With PBEsol ΔSCF on r2SCAN+rVV10 geometries, we obtain for a Cl atom (bonded to Ta, and to Ru of the surface; one of 2 alike) of intact adsorbed TaCl5 on pristine ruthenium (0001) substrate (surface coverage 0.99 nm⁻²) (remark: not checked against measurements) a ΔEB(Cl 2p3/2) + Φ(adsorbate-free surface), relative to the average over 5 Cl bonded to Ta in gaseous TaCl5 of -1.71 eV.
Calculations on an In atom (with a share of the trapped electrons; neighbours O at 2.07, 2.12, 2.30 and 2.40 Å; nearest metal In at 2.75 Å; 2.91 Å from the defect) at interstitial H (charge -1; as a hydroxyl; nearest metals Zn at 2.5 Å, In at 2.6 Å, Zn at 2.9 Å, In at 2.9 Å and Zn at 3.4 Å) in amorphous In-Ga-Zn-O (In:Ga:Zn = 1:1:4) with LAK ΔSCF on r2SCAN geometries (remark: not checked against measurements; a learned potential made the glass; metals trap two of the electrons, and in HSE06 such forms are almost never as stable as charge +1; includes a lasting rearrangement of the glass; without the cell's charged background, about 0.2 eV higher per unit of positive charge) yield a core-electron binding energy shift ΔCEBE of In 3d from the In mean in the defect-free film of -0.22 eV.
Calculations on a Ga atom (bonded to 4 O; 2.75 Å from the defect) at an O vacancy (charge +2; the missing O was bonded to 2 In, 1 Ga and 1 Zn; nearest metals In at 2.3 Å, In at 2.6 Å, Zn at 2.7 Å, Ga at 2.7 Å and In at 3.4 Å) in amorphous In-Ga-Zn-O (In:Ga:Zn = 2:3:1) with DFT-r2SCAN (remark: not checked against measurements; a learned potential made the glass; without the cell's charged background, about 0.2 eV higher per unit of positive charge; with the core hole its sign may differ) yield a ΔEB(Ga 1s, initial state) with respect to the pristine-film Ga average of 0.26 eV and a Ga 1s BE shift (initial state only, same atom, defective minus pristine) of 0.12 eV.
With rev-vdW-DF2 on r2SCAN+rVV10 geometries, we obtain for one P atom on free-standing monolayer 1H-WSe2 with two Se vacancies, one in each face and as close as they can be (remark: r2SCAN+rVV10 missed the one such barrier measured; bonds of the sheet break open; only between two bound sites, not for getting free; leaving the opening costs more; partly strain, at r2SCAN+rVV10's lattice constant) an energy barrier for passing through the sheet from the landing site of 1.35 eV.
Calculations on the aqueous conversion of [Ni(HO2)(H2O2)(O2)(H2O)3] (octahedral, quartet, ligand bound by 2 O and 1 OH, protonated at O ×2 and coordinated O) to [Ni(HO2)(H2O2)(O2)(H2O)2] (square pyramidal, doublet, ligand bound by 2 O and 1 OH, protonated at O ×2 and coordinated O) (balanced by liquid water; ligand, in any protonation state: peroxide) with PBE0-D3(BJ)/SMD//B3LYP-D4 with no outer waters (remark: not checked against measurements; a ligand is largely a radical, so the oxidation state is only formal) yield a standard Gibbs energy change at 25 °C of 23.7 kJ mol⁻¹.
With r2SCAN+rVV10, we obtain for SiH2I2 adsorbed on fluorinated rutile TiO2(110), with 5.2 terminal F and 5.2 bridging F per nm² (coverage 0.87 per nm², intact) (remark: the gap nearly closes, so it's sensitive to the cell and method; the surface is metastable, as it has a lower form; at best metastable, as a reacted form is lower in r2SCAN+rVV10) a shortest non-bonded adsorbate I to surface F distance of 3.38 Å, a maximum adsorption-induced I–Si bond length change of 0.004 Å and a maximum adsorption-induced Si–H bond length change of 0.000 Å.
Calculations on Zr on La's site in rhombohedral LaAlO3 (R-3c) with DD-RSH-CAM (remark: this method missed its lab check) yield a max. stable charge state q of 1 e and a lowest thermodynamically stable charge state of -1 e.
With r2SCAN+rVV10, we obtain for the band of the Hf-O stretch of OH bonded to Hf (mixed with the torsion of OH bonded to Hf; one mode per cell) at the reacting site before the step OH* + CF3COOH → O2CCF3* + H2O on hydroxylated monoclinic HfO2(-111), with 2.3 terminal OH and 2.3 bridging OH per nm² (1.3 nm² cell) an assigned motion's contribution to the vibrational band of 75 %.
With DD-PBE0 on HSE06 geometries, we obtain for Ni on Hf's site in HfSiO4 (I41/amd) (charge -2, spin 1, about C2v symmetry, nucleus: Si with 4 O at 1.61 to 1.64 Å, 3.45 Å from the atom with the most spin, mean of 2 alike) (remark: the isotropic part lacks core polarization) an isotropic HFCC of ²⁹Si of -2.88 MHz and a ²⁹Si dipolar hyperfine coupling T (A∥ = a_iso + 2T) of -0.54 MHz.
Calculations on a C atom (bonded to 2 H and C, and to O of the surface) of intact adsorbed C2H4 on hydroxylated w-ZnO(0001) with a bridging OH coverage of 5.6 nm⁻² (surface coverage 0.92 nm⁻²) with r2SCAN ΔSCF on r2SCAN+rVV10 geometries (remark: not checked against measurements; the slab has an unscreened polarization field; a bond of the surface opens) yield a C 1s binding energy shift relative to C bonded to 2 H and C in gas-phase C2H4 of -1.41 eV, a ΔBE_initial-state(C 1s) vs. C bonded to 2 H and C in C2H4(g) of 0.09 eV and a final-state contribution to the C 1s core-level shift relative to C bonded to 2 H and C in gas-phase C2H4 of -1.50 eV.
With rev-vdW-DF2, we obtain for the reaction Co(CO)3(NO)* → Co(CO)3* + NO* on Al/Co-terminated CoAl(110) precovered with 4.4 CH3 per nm² (0.91 nm² cell) (remark: this method missed its lab check on clean surfaces' barriers; the barrier may be too high, as the path starts above the reactants' lowest state; the saddle has no imaginary mode on a rigid slab; the layer rearranges into a higher form than its reference, and a lower one may exist) an apparent activation barrier, referenced to the gas-phase reactant of -1.71 eV.
Calculations on an O atom (neighbours Ga at 1.85 Å (which has 4 O), Zn at 1.98 Å (4 O), In at 2.11 Å (6 O); 2.54 Å from the defect) at an O vacancy holding one H (charge +1; as H on metal; the missing O was bonded to 2 Ga and 1 Zn; nearest metals Ga at 1.9 Å, Ga at 1.9 Å, Zn at 2.3 Å, Zn at 3.6 Å and Zn at 3.7 Å) in amorphous In-Ga-Zn-O (In:Ga:Zn = 1:4:1) with LAK on r2SCAN geometries (remark: such values missed their lab check; a learned potential made the glass) yield a ¹⁷O C_Q of 4.47 MHz and a η (EFG) of 0.84.